Computed values

transition-state theory on optB88-vdW//r2SCAN+rVV10 run on amorphous SiO2 with 4.1 Si-CH3 per nm², reaction HfCl4 → HfCl3* + Cl*, 1.45 nm² cell, gas at 10 Pa (remark: r2SCAN+rVV10 missed its lab check on sticking probabilities; an unconfirmed saddle; may include the release of crowding strain; one patch of a glass that a learned potential made; the slab may have a lower form; with estimated vibrations) finished: log10 of the net rate per site in s⁻¹ at 150 °C, ignoring competing reactions = -11.4, log10 of the net rate per site in s⁻¹ at 250 °C, ignoring competing reactions = -9.2, log10 of the net rate per site in s⁻¹ at 350 °C, ignoring competing reactions = -7.6, log10 of the net rate per site in s⁻¹ at 450 °C, ignoring competing reactions = -6.5
transition-state theory on r2SCAN+rVV10 run on clean Cu(111), reaction Hf(OtBu)4 → C16H35HfO4* + H* (by C-H scission; Hf(OtBu)4 = tetrakis(tert-butoxo)hafnium) at a full inhibitor layer of butanethiol (bound by BuSH → C4H9S* + ½ H2; 6.1 per nm²), less one molecule per cell,, at a gas pressure of 10 Pa, in a 1.48 nm² simulation cell (remark: not checked against measurements; a surface atom is drawn up, over an unknown barrier; an unconfirmed saddle; assumes that the H is carried off; with estimated vibrations) finished: log10 of the net rate per site in s⁻¹ at 150 °C, ignoring competing reactions = -25.4, log10 of the net rate per site in s⁻¹ at 250 °C, ignoring competing reactions = -21.6, log10 of the net rate per site in s⁻¹ at 350 °C, ignoring competing reactions = -19.0
transition-state theory on r2SCAN+rVV10 run on clean W(110), reaction HfCp(NMe2)3 → Hf(C5H5)(NMe2)2* + NMe2* (HfCp(NMe2)3 = (cyclopentadienyl)tris(dimethylamido)hafnium) at a full inhibitor layer of pyrrole (bound by pyrrole → C4H4N* + ½ H2; 4.7 per nm²), at a gas pressure of 10 Pa, in a 1.48 nm² simulation cell (remark: not checked against measurements; a structure isn't fully relaxed; from a constrained structure, not a true saddle; the final products' energy is unknown; with estimated vibrations) finished: log10 of the net rate per site in s⁻¹ at 150 °C, ignoring competing reactions = -59.9, log10 of the net rate per site in s⁻¹ at 250 °C, ignoring competing reactions = -49.8, log10 of the net rate per site in s⁻¹ at 350 °C, ignoring competing reactions = -43.0
transition-state theory on r2SCAN+rVV10 run on amorphous HfO2 film surface with an areal OH density of 6.7/nm², reaction pyrrole → NC4H4* + H* (by N-H scission), at a gas pressure of 10 Pa, in a 1.19 nm² simulation cell (remark: this method missed its lab check on sticking probabilities; a higher saddle may lie on the way; an approximate top, which may be no true saddle; one patch of a glass that a learned potential made; the product can fall back, so it assumes a further step that takes 1 s; with estimated vibrations) finished: log10 of the net rate per site in s⁻¹ at 150 °C, ignoring competing reactions = -4.3, log10 of the net rate per site in s⁻¹ at 250 °C, ignoring competing reactions = -6.0, log10 of the net rate per site in s⁻¹ at 350 °C, ignoring competing reactions = -7.1, log10 of the net rate per site in s⁻¹ at 450 °C, ignoring competing reactions = -7.9
transition-state theory on r2SCAN+rVV10 run on amorphous Al2O3 with 7.2 OH per nm², reaction O-H* + Mo(PhEt)2 → O-Mo(PhEt)(PhEt·H)* (Mo(PhEt)2 = bis(ethylbenzene)molybdenum) at a full inhibitor layer of acetylacetone (enol) (bound by Hacac + OH* → C5H7O2* + H2O; 3.6 per nm²), 1.11 nm² cell, gas at 10 Pa (remark: not checked against measurements; a higher saddle may lie on the way; crowded by its periodic images; one patch of a glass that a learned potential made; the product can fall back, so it assumes a further step that takes 1 s; the slab has a lower form; with estimated vibrations) finished: log10 of the net rate per site in s⁻¹ at 150 °C, ignoring competing reactions = -48.5, log10 of the net rate per site in s⁻¹ at 250 °C, ignoring competing reactions = -41.4, log10 of the net rate per site in s⁻¹ at 350 °C, ignoring competing reactions = -37.4
transition-state theory on rev-vdW-DF2//r2SCAN+rVV10 run on amorphous Si3N4 with 4.3 NH2 and 4.3 NH per nm², reaction N-H* + Ru(tmm)(CO)3 → N-Ru(CO)3(tmm·H)* (Ru(tmm)(CO)3 = tricarbonyl(trimethylenemethane)ruthenium) at a full inhibitor layer of HCOOH (bound by HCOOH + NH2* → CHO2* + NH3; 4.3 per nm²), 1.16 nm² cell, gas at 10 Pa (remark: not checked against measurements; from a constrained structure, not a true saddle; its edge-sharing tetrahedra may be unusually reactive; one patch of a glass that a learned potential made; the product can fall back, so it assumes a further step that takes 1 s; the slab has a lower form; the true top may be higher; with estimated vibrations) finished: log10 of the net rate per site in s⁻¹ at 150 °C, ignoring competing reactions = -13.6, log10 of the net rate per site in s⁻¹ at 250 °C, ignoring competing reactions = -13.6, log10 of the net rate per site in s⁻¹ at 350 °C, ignoring competing reactions = -13.6
transition-state theory on rev-vdW-DF2//r2SCAN+rVV10 run on bare Ru(0001), reaction [C2H5O]* + Hf(NMe2)4 → NMe2* + [C2H5O]Hf(NMe2)3 (Hf(NMe2)4 = tetrakis(dimethylamido)hafnium) at a full inhibitor layer of ethanol (bound by EtOH → C2H5O* + ½ H2; 5.7 per nm²), less one molecule per cell,, 1.57 nm² cell, gas at 10 Pa (remark: not checked against measurements; from a constrained structure, not a true saddle; the separated products may be too high; the top may be a constrained point on the way into the layer; with estimated vibrations) finished: log10 of the net rate per site in s⁻¹ at 150 °C, ignoring competing reactions = -16.9, log10 of the net rate per site in s⁻¹ at 250 °C, ignoring competing reactions = -14.9, log10 of the net rate per site in s⁻¹ at 350 °C, ignoring competing reactions = -13.6
transition-state theory on optB88-vdW//r2SCAN+rVV10 run on wz-CoO(0001) with 5.7 bridging OH nm⁻², as a model of the native oxide on cobalt, reaction [C5H7O2]* + Hf(NMe2)4 → NMe2* + [C5H7O2]Hf(NMe2)3* (Hf(NMe2)4 = tetrakis(dimethylamido)hafnium) at a full inhibitor layer of acetylacetone (enol) (bound by Hacac + OH* → C5H7O2* + H2O; 2.8 per nm²), at a gas pressure of 10 Pa, in a 1.40 nm² simulation cell (remark: not checked against measurements; a higher saddle may lie on the way; a surface atom is drawn up, over an unknown barrier; an unconfirmed saddle; other bonds change too; this method nearly closes the oxide's gap; with estimated vibrations) finished: log10 of the net rate per site in s⁻¹ at 150 °C, ignoring competing reactions = -34.9, log10 of the net rate per site in s⁻¹ at 250 °C, ignoring competing reactions = -29.3, log10 of the net rate per site in s⁻¹ at 350 °C, ignoring competing reactions = -25.4
transition-state theory on HSE06-D3(BJ)//r2SCAN+rVV10 run on Cu2O(100) with 5.6 bridging OH per nm² (a model of copper's native oxide), reaction O-H* + Ru(EtCp)(dmpd) → O-Ru(EtCp)* + Hdmpd (Ru(EtCp)(dmpd) = (2,4-dimethylpentadienyl)(ethylcyclopentadienyl)ruthenium), 1.43 nm² cell, gas at 10 Pa (remark: r2SCAN+rVV10 missed its lab check on sticking probabilities; crowded by its periodic images; the saddle may be that of another motion) finished: log10 of the net rate per site in s⁻¹ at 150 °C, ignoring competing reactions = -4.9, log10 of the net rate per site in s⁻¹ at 250 °C, ignoring competing reactions = -4.0, log10 of the net rate per site in s⁻¹ at 350 °C, ignoring competing reactions = -3.6, log10 of the net rate per site in s⁻¹ at 450 °C, ignoring competing reactions = -3.3
transition-state theory on optB88-vdW//r2SCAN+rVV10 run on clean Mo(110), reaction Mo(cht)(CO)3 → Mo(cht)(CO)2* + CO* (Mo(cht)(CO)3 = tricarbonyl(cycloheptatriene)molybdenum) at a full inhibitor layer of butanal (bound by butanal → C4H7O* + ½ H2; 5.9 per nm²), at a gas pressure of 10 Pa, in a 1.54 nm² simulation cell (remark: not checked against measurements; from a constrained structure, not a true saddle; the final products' energy is unknown; with estimated vibrations) finished: log10 of the net rate per site in s⁻¹ at 150 °C, ignoring competing reactions = -51.0, log10 of the net rate per site in s⁻¹ at 250 °C, ignoring competing reactions = -42.1, log10 of the net rate per site in s⁻¹ at 350 °C, ignoring competing reactions = -36.0
transition-state theory on rev-vdW-DF2//r2SCAN+rVV10 run on amorphous TiO2 film surface with an areal OH density of 4.1/nm², reaction C5H7O2* + H2O → Hacac + OH* at a full inhibitor layer of acetylacetone (enol) (bound by Hacac + OH* → C5H7O2* + H2O; 2.0 per nm²), at a gas pressure of 10 Pa, in a 1.46 nm² simulation cell (remark: r2SCAN+rVV10 missed its lab check on layers' densities and losses; one patch of a glass that a learned potential made; the loss may only thin the layer) finished: log10 of the net rate per site in s⁻¹ at 150 °C, ignoring competing reactions = -0.8, log10 of the net rate per site in s⁻¹ at 250 °C, ignoring competing reactions = -0.4, log10 of the net rate per site in s⁻¹ at 350 °C, ignoring competing reactions = -0.2, log10 of the net rate per site in s⁻¹ at 450 °C, ignoring competing reactions = 0.0
transition-state theory on r2SCAN+rVV10 run on clean Co(0001), reaction Ru(tmm)(CO)3 → C7H5O3Ru* + H* (by C-H scission; Ru(tmm)(CO)3 = tricarbonyl(trimethylenemethane)ruthenium) at a full inhibitor layer of (dimethylamino)trimethylsilane (bound by SiMe3(NMe2) → SiC5H14N* + ½ H2; 2.0 per nm²), at a gas pressure of 10 Pa, in a 1.47 nm² simulation cell (remark: not checked against measurements; from a constrained structure, not a true saddle; the inhibitors move aside, over an unknown barrier; the top may be a constrained point on the way into the layer; with estimated vibrations) finished: log10 of the net rate per site in s⁻¹ at 150 °C, ignoring competing reactions = -1.7, log10 of the net rate per site in s⁻¹ at 250 °C, ignoring competing reactions = -1.7, log10 of the net rate per site in s⁻¹ at 350 °C, ignoring competing reactions = -1.7